DFT results

(100)-oriented WTiO$_{4}$ surface (Cmmm), d$_{slab}$ = 13.3 Å / PBE (remark: doubtful: it includes the strain energy of another functional's geometry) / surface energy: 0.69 J/m²
(10$\bar{1}$0)-oriented wurtzite cadmium(II) selenide surface (P6$_{3}$mc), d$_{slab}$ = 11.2 Å / PET-OMat-S (machine-learned potential) / surface energy: 0.23 J/m²
(100)-oriented Sr$_{2}$MgB$_{2}$S$_{6}$ surface (C2/m), d$_{slab}$ = 9.7 Å / r2SCAN+SOC (remark: doubtful: it includes the strain energy of another functional's geometry) / surface energy: 0.49 J/m²
WMoN2 (Imm2), (100) surface, 4.3 Å film / PBEsol (remark: doubtful: it includes the strain energy of another functional's geometry) / surface energy: 2.49 J/m²
(110)-oriented trilithium antimonide surface (Fm$\bar{3}$m), d$_{slab}$ = 9.3 Å / PBE / surface energy: 0.52 J/m²
(0001)-oriented Zr$_{3}$N$_{2}$ surface (R$\bar{3}$c), d$_{slab}$ = 7.9 Å / PET-OMat-S (machine-learned potential) / surface energy: 2.18 J/m²
(101)-oriented LaRu$_{2}$Si$_{2}$ surface (I4/mmm), d$_{slab}$ = 7.8 Å / SevenNet-l3i5 (machine-learned potential) / surface energy: 1.90 J/m²
(11$\bar{2}$0)-oriented ordered CsCl$_{0.5}$I$_{0.5}$ surface (R$\bar{3}$m), d$_{slab}$ = 10.0 Å / LDA / surface energy: 0.22 J/m²
(0001)-oriented β-trisilicon tetranitride surface, d$_{slab}$ = 7.3 Å / PET-MAD-S 1.6+D3(BJ) (machine-learned potential) / surface energy: 3.24 J/m² [measured: Si3N4 (phase not stated): mean surface energy 1.8 J/m² (powder, clean, not oxidised)]
In3Ga2Sb5 (C2), (100) surface, 15.1 Å film / SevenNet-0+D3(BJ) (machine-learned potential) / surface energy: 0.61 J/m²
(100)-oriented CsLaCdN$_{2}$ surface (Cmc2$_{1}$), d$_{slab}$ = 3.7 Å / PBEsol / surface energy: 0.45 J/m²
zinc-blende AlAs (F-43m), (110) surface, 18.1 Å film / PBEsol / surface energy: 0.82 J/m²
Al (Fm-3m), (111) surface, 13.8 Å film / WC (remark: doubtful: it includes the strain energy of another functional's geometry) / surface energy: 0.92 J/m² [measured: Al (Fm-3m): mean surface energy 1.08 J/m² (polycrystal)]
WMo3 (R-3m), (0001) surface, 4.6 Å film / PBE / surface energy: 3.11 J/m²
brookite TiO2 (Pbca), (010) surface, 4.6 Å film / PBEsol (remark: doubtful: it includes the strain energy of another functional's geometry) / surface energy: 0.81 J/m² [measured: TiO2 (brookite, Pbca): mean surface energy 1 J/m² (calorimetry)]
(11$\bar{2}$0)-oriented ordered CdS$_{0.5}$Se$_{0.5}$ surface (P3m1), d$_{slab}$ = 8.6 Å / PET-OMAD-S (machine-learned potential) / surface energy: 0.32 J/m²
(11$\bar{2}$0)-oriented ordered Hg$_{0.5}$Zn$_{0.5}$Se$_{0.5}$Te$_{0.5}$ surface (R3m), d$_{slab}$ = 8.8 Å / PBE / surface energy: 0.06 J/m²
alpha-quartz SiO2 (P3221), (0001) surface, 5.5 Å film / BKS (force field) / surface energy: 3.59 J/m² [measured: SiO2 (quartz, P3121): mean surface energy 0.78 J/m² (powder)]
Na3Bi (Fm-3m), (110) surface, 10.8 Å film / PBEsol+D3(BJ) (remark: doubtful: it includes the strain energy of another functional's geometry) / surface energy: 0.59 J/m²
(110)-oriented RuIrGaAl surface (P4mm), d$_{slab}$ = 6.3 Å / PBEsol / surface energy: 2.23 J/m²
(001)-oriented B1 zirconium(IV) carbide surface, d$_{slab}$ = 9.4 Å / PBE / surface energy: 1.61 J/m² [measured: ZrC (Fm-3m): mean surface energy 0.9 J/m²]
TiAs (P63/mmc), (11-20) surface, 3.6 Å film / r2SCAN+rVV10 (remark: doubtful: it includes the strain energy of another functional's geometry) / surface energy: 1.15 J/m²
rutile SnO2 (P42/mnm), (100) surface, 7.2 Å film / PBE+D3(BJ) / surface energy: 1.40 J/m²
(100)-oriented eta2-AlCu surface, d$_{slab}$ = 15.7 Å / PBEsol / surface energy: 1.76 J/m²
K2HgAs (P63/mmc), (10-10) surface, 9.0 Å film / PBE (remark: doubtful: it includes the strain energy of another functional's geometry) / surface energy: 0.01 J/m²
(110)-oriented gallium(III) antimonide-I surface, d$_{slab}$ = 11.0 Å / SCAN (remark: doubtful: it includes the strain energy of another functional's geometry) / surface energy: 0.60 J/m²
(010)-oriented copper silver sulfide surface (Pnma), d$_{slab}$ = 7.9 Å / r²SCAN / surface energy: 0.31 J/m²
(010)-oriented Ca$_{3}$Au surface (Pnma), d$_{slab}$ = 9.7 Å / LDA (VWN) (remark: doubtful: it includes the strain energy of another functional's geometry) / surface energy: 0.58 J/m²
(11$\bar{2}$0)-oriented NbMoN$_{2}$ surface (P6$_{3}$/mmc), d$_{slab}$ = 4.3 Å / PBE / surface energy: 2.46 J/m²
(100)-oriented CaBe2Ge2-type ThNi$_{2}$P$_{2}$ surface, d$_{slab}$ = 6.1 Å / PBEsol / surface energy: 1.46 J/m²
(100)-oriented PdNiGe$_{2}$ surface (Pmn2$_{1}$), d$_{slab}$ = 3.6 Å / PBE / surface energy: 0.99 J/m²
(11$\bar{2}$0)-oriented ordered In$_{0.5}$Al$_{0.5}$As$_{0.5}$Sb$_{0.5}$ surface (R3m), d$_{slab}$ = 8.6 Å / PBE (remark: doubtful: it includes the strain energy of another functional's geometry) / surface energy: 0.33 J/m²